Task: estimate the r2SCAN result for Mo replacing Si at the coherent interface between C54-TiSi2(001) and O-terminated α-quartz SiO2(0001) (one solute atom per 0.59 nm², matched at 1:1 surface cells, rotated by 0.1°, SiO2 strained by -2.9% and -3.4%, with a the shortest axis and c the longest) (remark: this method missed its lab check; an idealized interface, with no sites tried inside the SiO2; may not be fully relaxed; the host has moments that may be an artifact; the conductor would break within itself first; the fracture surfaces are metastable; the bare oxygen-rich face may have a lower form).
Answer: Rice-Wang change in cleavage work per impurity atom (negative when embrittling), impurity left on the TiSi2 side of the cleaved interface -0.09 eV and segregation-induced change in W_sep per unit area (solute staying on the TiSi2 fracture surface) -0.02 J/m2

Q: What does RPBE give for Co substituting for Ti at the coincidence interface of C54 TiSi2(001) with Ti-terminated TiN(111) (one solute atom per 1.38 nm², matched at 7:19 surface cells, rotated by 4.2°, TiN strained by -3.1% and -3.6%, with a the shortest axis and c the longest) (remark: the same calculation in r2SCAN missed its lab check; an idealized interface, with no sites tried inside the TiN; the host has moments that may be an artifact; the interface was relaxed in a higher electronic state; the fracture surfaces are metastable; the conductor would break within itself first)?
A: The Rice-Wang change in cleavage work per impurity atom (negative when embrittling), impurity left on the TiSi2 side of the cleaved interface is -0.17 eV.

Task: estimate the RPBE result for interstitial B at the metastable form of the coincidence interface of C54 TiSi2(001) with N-terminated wurtzite AlN(000-1) (one solute atom per 0.79 nm², matched at 4:9 surface cells, rotated by 0.1°, AlN strained by 2.5% and 1.9%, with a the shortest axis and c the longest) (remark: the same calculation in r2SCAN missed its lab check; an idealized interface, with no sites tried inside the AlN; the clean interface may be only metastable; the conductor would break within itself first; the fracture surfaces are metastable).
Answer: Rice-Wang change in cleavage work per impurity atom (negative when embrittling), impurity left on the TiSi2 side of the cleaved interface -0.17 eV

Task: estimate the r2SCAN result for Cl substituting for Si at the coincidence interface of B20 CoSi(001) with TiN(001) (one solute atom per 0.77 nm², matched at 4:9 surface cells, rotated by 0°, TiN strained by -2.4% and -2.4%) (remark: this method missed its lab check; an idealized interface, with no sites tried inside the TiN; r2SCAN probably overstates its magnetism; the host has moments that may be an artifact; the interface was relaxed in a higher electronic state).
Answer: Rice-Wang change in cleavage work per impurity atom (negative when embrittling), impurity left on the TiN side of the cleaved interface -2.01 eV and segregation-induced change in W_sep per unit area (solute staying on the TiN fracture surface) -0.42 J/m2

Q: What does RPBE give for Au at the coincidence boundary between Mo (110) and TiN (001) (one solute atom per 0.84 nm², matched at 12:10 surface cells, rotated by 26.2°, TiN strained by -1.9% and -4.1%) (remark: the same calculation in r2SCAN missed its lab check; an idealized interface, with no sites tried inside the TiN; the fracture surfaces are metastable)?
A: The free-surface minus interface segregation energy per solute atom (Rice-Wang, negative = embrittling), with the solute on the Mo fracture surface is -1.27 eV.

Task: estimate the r2SCAN result for zirconium at the Σ13 (431)[-111] symmetric tilt boundary of face-centered cubic Cu (one solute atom per 0.98 nm²) (remark: only its sign was checked against measurements).
Answer: solute-induced change in the work of separation per solute atom in the Rice-Wang model, solute staying where cleavage leaves it (negative = embrittling) 0.90 eV and change in work of separation per unit area (solute left in its as-cleaved position) 0.15 J/m2

Q: What does RPBE give for Sn substituting for Ti at the (131) twin boundary in C54 TiSi2 (one solute atom per 0.73 nm², with a the shortest axis and c the longest) (remark: not checked against measurements; may depend strongly on the coverage)?
A: The solute-induced change in the work of separation per solute atom in the Rice-Wang model, solute staying where cleavage leaves it (negative = embrittling) is -1.60 eV.

Q: What does PBEsol give for Co at the coincidence interface of Mo(110) with Ti(0001) (one solute atom per 1.05 nm², matched at 15:14 surface cells, rotated by 0.4°, Ti strained by 1.4% and -0.6%) (remark: the same calculation in r2SCAN missed its lab check; an idealized interface, with no sites tried inside the Ti; the partner has distorted)?
A: The free-surface minus interface segregation energy per solute atom (Rice-Wang, negative = embrittling), with the solute on the Mo fracture surface is 1.75 eV.

Q: What does RPBE give for interstitial C at the coincidence interface of Al3Sc(111) with N-terminated WC-type TaN(0001) (one solute atom per 0.87 nm², matched at 1:4 surface cells, rotated by 0°, TaN strained by -1.6% and -1.6%) (remark: the same calculation in r2SCAN missed its lab check; an idealized interface, with no sites tried inside the TaN; the conductor would break within itself first; the fracture surfaces are metastable)?
A: The Rice-Wang change in cleavage work per impurity atom (negative when embrittling), impurity left on the TaN side of the cleaved interface is 0.18 eV.

Q: What does RPBE give for In at the coincidence interface of Ru(0001) with β-Si3N4(0001) (one solute atom per 1.58 nm², matched at 25:3 surface cells, rotated by 30°, Si3N4 strained by 2.6% and 2.6%) (remark: the same calculation in r2SCAN missed its lab check; an idealized interface, with no sites tried inside the Si3N4; the fracture surfaces are metastable; includes a transfer of charge that parted faces wouldn't have)?
A: The Rice-Wang change in cleavage work per impurity atom (negative when embrittling), impurity left on the Si3N4 side of the cleaved interface is -0.01 eV.

Task: estimate the PBEsol result for Li solute at the CSL-matched Cu(111)‖Ru(0001) interface (one solute atom per 0.72 nm², matched at 13:12 surface cells, rotated by 16.1°, Ru strained by -2.7% and -2.7%) (remark: the same calculation in r2SCAN missed its lab check; an idealized interface, with no sites tried inside the Ru; the conductor would break within itself first).
Answer: free-surface minus interface segregation energy per solute atom (Rice-Wang, negative = embrittling), with the solute on the Ru fracture surface -0.92 eV

Q: What does RPBE give for C substituting for Si at the coincidence interface of C54 TiSi2(001) with Ta-terminated WC-type TaN(0001) (one solute atom per 1.38 nm², matched at 7:19 surface cells, rotated by 4.2°, TaN strained by -1.2% and -1.8%, with a the shortest axis and c the longest) (remark: the same calculation in r2SCAN missed its lab check; an idealized interface, with no sites tried inside the TaN; a lower, rearranged form on a fracture surface isn't counted; may depend strongly on the coverage; the conductor would break within itself first)?
A: The Rice-Wang change in cleavage work per impurity atom (negative when embrittling), impurity left on the TaN side of the cleaved interface is -0.83 eV.

Task: estimate the PBEsol result for Mg substituting for Cu at the (112)[1-10] symmetric tilt grain boundary in θ-CuAl2 (one solute atom per 0.83 nm²) (remark: not checked against measurements; the fracture surfaces are metastable).
Answer: Rice-Wang embrittlement energy per solute atom, signed negative for embrittlers and positive for cohesion enhancers, solute at its lowest-energy site on either fracture surface -0.69 eV

Task: estimate the RPBE result for Cl substituting for Sc at the coincidence interface of Al3Sc(111) with Si-terminated 3C-SiC(111) (one solute atom per 1.16 nm², matched at 4:13 surface cells, rotated by 13.9°, SiC strained by 4.1% and 4.1%) (remark: the same calculation in r2SCAN missed its lab check; an idealized interface, with no sites tried inside the SiC; the conductor would break within itself first; includes a transfer of charge that parted faces wouldn't have).
Answer: Rice-Wang change in cleavage work per impurity atom (negative when embrittling), impurity left on the SiC side of the cleaved interface -1.62 eV

Q: What does RPBE give for interstitial N at the Si-terminated CoSi2(111)/Ta-terminated WC-type TaN(0001) coincidence interface (one solute atom per 0.86 nm², matched at 7:12 surface cells, rotated by 10.9°, TaN strained by -2.2% and -2.2%) (remark: the same calculation in r2SCAN missed its lab check; an idealized interface, with no sites tried inside the TaN; the conductor would break within itself first)?
A: The Rice-Wang change in cleavage work per impurity atom (negative when embrittling), impurity left on the CoSi2 side of the cleaved interface is 0.76 eV.

Task: estimate the RPBE result for Ru substituting for Si at the coincidence interface of tetragonal MoSi2(110) with Ti-terminated TiN(111) (one solute atom per 0.71 nm², matched at 4:9 surface cells, rotated by 0.1°, TiN strained by 0.9% and 0.6%) (remark: the same calculation in r2SCAN missed its lab check; an idealized interface, with no sites tried inside the TiN; the conductor would break within itself first).
Answer: Rice-Wang change in cleavage work per impurity atom (negative when embrittling), impurity left on the TiN side of the cleaved interface 0.26 eV

Task: estimate the r2SCAN result for Ru_W substitutional defect at the coincidence-site interface of tetragonal-phase WSi2(110) and Ta-terminated WC-structured TaN(0001) (one solute atom per 0.71 nm², matched at 4:9 surface cells, rotated by 0.2°, TaN strained by 3.1% and 2.3%) (remark: this method missed its lab check; an idealized interface, with no sites tried inside the TaN; the host has moments that may be an artifact; the conductor would break within itself first).
Answer: Rice-Wang change in cleavage work per impurity atom (negative when embrittling), impurity left on the TaN side of the cleaved interface 1.79 eV and segregation-induced change in W_sep per unit area (solute staying on the TaN fracture surface) 0.40 J/m2

Q: What does RPBE give for Ru substituting for W at the (114)[1-10] symmetric tilt grain boundary in C11b WSi2 (one solute atom per 0.82 nm²) (remark: not checked against measurements)?
A: The Rice-Wang embrittlement energy per solute atom, signed negative for embrittlers and positive for cohesion enhancers, solute at its lowest-energy site on either fracture surface is -0.21 eV.

Task: estimate the PBEsol result for N segregant at the coincidence interface between Rh(111) and β-Si3N4(0001) (one solute atom per 1.56 nm², matched at 25:3 surface cells, rotated by 30°, Si3N4 strained by 2% and 2%) (remark: the same calculation in r2SCAN missed its lab check; an idealized interface, with no sites tried inside the Si3N4; the fracture surfaces are metastable; includes a transfer of charge that parted faces wouldn't have).
Answer: Rice-Wang change in cleavage work per impurity atom (negative when embrittling), impurity left on the Si3N4 side of the cleaved interface 0.67 eV

Q: What does PBEsol give for the Σ5 (310)[001] symmetric tilt CSL boundary in L1₂ Al3Sc with Al substituted by Mo (one solute atom per 1.06 nm²) (remark: not checked against measurements)?
A: The solute-induced change in the work of separation per solute atom in the Rice-Wang model, solute staying where cleavage leaves it (negative = embrittling) is 1.05 eV.

Q: What does PBEsol give for Si segregated at the Σ9 (221)[1-10] symmetric tilt grain boundary in bcc W (one solute atom per 0.90 nm²) (remark: only its sign in r2SCAN was checked against measurements)?
A: The Rice-Wang embrittlement energy per solute atom, signed negative for embrittlers and positive for cohesion enhancers, solute at its lowest-energy site on either fracture surface is -0.35 eV.

Task: estimate the PBEsol result for Cu at the coincidence boundary between Rh (111) and TiN (001) (one solute atom per 1.00 nm², matched at 16:11 surface cells, rotated by 4.3°, TiN strained by 2.4% and -0.8%) (remark: the same calculation in r2SCAN missed its lab check; an idealized interface, with no sites tried inside the TiN).
Answer: Rice-Wang change in cleavage work per impurity atom (negative when embrittling), impurity left on the TiN side of the cleaved interface 2.13 eV

Q: What does PBEsol give for Cl at the Ag Σ11 (113) symmetric tilt GB with [1-10] tilt axis (fcc) (one solute atom per 0.70 nm²) (remark: only its sign in r2SCAN was checked against measurements)?
A: The Rice-Wang embrittlement energy per solute atom, signed negative for embrittlers and positive for cohesion enhancers, solute at its lowest-energy site on either fracture surface is -1.99 eV.

Q: What does r2SCAN give for an Si-site B substitution at the coincidence interface joining tetragonal MoSi2(110) to N-terminated wurtzite AlN(000-1) (one solute atom per 0.71 nm², matched at 4:9 surface cells, rotated by 0.1°, AlN strained by -2.8% and -3.1%) (remark: this method missed its lab check; an idealized interface, with no sites tried inside the AlN; the fracture surfaces are metastable; the conductor would break within itself first; includes a transfer of charge that parted faces wouldn't have)?
A: The Rice-Wang change in cleavage work per impurity atom (negative when embrittling), impurity left on the AlN side of the cleaved interface is -4.53 eV and the segregation-induced change in W_sep per unit area (solute staying on the AlN fracture surface) is -1.03 J/m2.

Task: estimate the PBEsol result for Ni solute at the bcc Mo Σ5 (001) twist grain boundary (one solute atom per 0.99 nm²) (remark: only its sign in r2SCAN was checked against measurements).
Answer: Rice-Wang embrittlement energy per solute atom, signed negative for embrittlers and positive for cohesion enhancers, solute at its lowest-energy site on either fracture surface -0.45 eV

Q: What does r2SCAN give for Mo at the coincidence interface of Cu(111) with N-terminated wurtzite AlN(000-1) (one solute atom per 0.72 nm², matched at 13:9 surface cells, rotated by 13.9°, AlN strained by -2.2% and -2.2%) (remark: this method missed its lab check; an idealized interface, with no sites tried inside the AlN; the cell's two interfaces act on each other across the thin layer; the fracture surfaces are metastable; the conductor would break within itself first)?
A: The free-surface minus interface segregation energy per solute atom (Rice-Wang, negative = embrittling), with the solute on the Cu fracture surface is 0.55 eV and the solute-induced change in work of separation, with the solute on the Cu side after fracture is 0.12 J/m2.

Task: estimate the PBEsol result for Nb segregant at the Ti-terminated Ru(0001)/TiN(111) coincidence interface (one solute atom per 1.01 nm², matched at 16:13 surface cells, rotated by 13.9°, TiN strained by 0.3% and 0.3%) (remark: the same calculation in r2SCAN missed its lab check; an idealized interface, with no sites tried inside the TiN; the conductor would break within itself first).
Answer: free-surface minus interface segregation energy per solute atom (Rice-Wang, negative = embrittling), with the solute on the Ru fracture surface -0.41 eV

Task: estimate the PBEsol result for Zr at the (11-23)[1-100] symmetric tilt grain boundary in hcp Ru (one solute atom per 0.83 nm²) (remark: only its sign in r2SCAN was checked against measurements).
Answer: Rice-Wang embrittlement energy per solute atom, signed negative for embrittlers and positive for cohesion enhancers, solute at its lowest-energy site on either fracture surface -0.33 eV

Q: What does rev-vdW-DF2 give for W substituting for Ti at the coincidence interface of C54 TiSi2(001) with two sheets of graphene (one solute atom per 0.59 nm², matched at 1:4 surface cells, rotated by 0.1°, graphene strained by -2.8% and -3.4%, with a the shortest axis and c the longest) (remark: the same calculation in r2SCAN missed its lab check; an idealized interface, with no sites tried inside the graphene; the fracture surfaces are metastable)?
A: The Rice-Wang change in cleavage work per impurity atom (negative when embrittling), impurity left on the TiSi2 side of the cleaved interface is -0.12 eV.

Q: What does RPBE give for Ga at the Al Σ11 (113) symmetric tilt GB with [1-10] tilt axis (fcc) (one solute atom per 0.93 nm²) (remark: only its sign in r2SCAN was checked against measurements)?
A: The Rice-Wang embrittlement energy per solute atom, signed negative for embrittlers and positive for cohesion enhancers, solute at its lowest-energy site on either fracture surface is -0.35 eV.

Task: estimate the RPBE result for interstitial B at the coincidence interface of NiAl(110) with Ru(0001) (one solute atom per 0.93 nm², matched at 8:15 surface cells, rotated by 30°, Ru strained by -0.2% and -2.2%) (remark: the same calculation in r2SCAN missed its lab check; an idealized interface, with no sites tried inside the Ru; the conductor would break within itself first).
Answer: free-surface minus interface segregation energy per solute atom (Rice-Wang, negative = embrittling), with the solute on the Ru fracture surface 0.24 eV

Q: What does RPBE give for Ti substituting for Mo at the (114)[1-10] symmetric tilt grain boundary in C11b MoSi2 (one solute atom per 0.81 nm²) (remark: not checked against measurements; the fracture surfaces are metastable)?
A: The Rice-Wang embrittlement energy per solute atom, signed negative for embrittlers and positive for cohesion enhancers, solute at its lowest-energy site on either fracture surface is -0.35 eV.